Calculated properties

* C16H11ClO in P1, biaxially strained by +1% in the (001) plane, cell otherwise fixed: r2SCAN+D3(BJ)-ATM (remark: doubtful) me* 6.11 m0
* C4H8N2O2Se in P-1: r2SCAN+D3(BJ) (remark: doubtful) me* 3.81 m0
* C2Cl4N3P in Cmcm, -3% uniaxial strain along [001]: HSE06+D3 (remark: doubtful) me* 3.70 m0
* SrCu2O2 in I4_1/amd, +1.5% isotropic strain within the (100) plane: r2SCAN meta-GGA me* 1.29 m0
* AuNa2AsS4 in Pmn2_1, lattice fixed to that of AgNa2AsS4: TASK me* 0.56 m0
* KZnN3O6 in R3: PBEsol+U (remark: doubtful) me* 3.99 m0
* AgC2N3 in Pnma, +1.2% biaxial strain in the (100) plane: r2SCAN meta-GGA (remark: doubtful) me* 0.74 m0
* LaSF in P4/nmm, -0.5% isotropic strain within the (001) plane: mBJ me* 0.79 m0